Computed values

| compound | symmetry | theory | remark | top zone-centre optical mode [cm^-1] |
|---|---|---|---|---|
| CuIr | P-6m2 | DFT-PBEsol | without LO-TO splitting | 249 |